Calculated properties

* Ag6OF4 in Cc: r²SCAN heat of formation -0.84 eV atom⁻¹
* Mg2 Pd9 Sn1 in I4mm: r²SCAN Sn-site Vzz -1.72 ×10²¹ V/m², ηQ(Sn) 0.00
* Ca2AgZn5 in Cmcm: r²SCAN imaginary part of the dielectric constant due to interband transitions at 3 eV 4.7, imaginary part of the dielectric constant due to interband transitions at 5 eV 3.9
* Ba2 N1 Nb1 O3 in Cmcm: r²SCAN elastic stiffness C44 71.9 GPa, elastic stiffness C55 40.2 GPa, elastic stiffness C66 40.0 GPa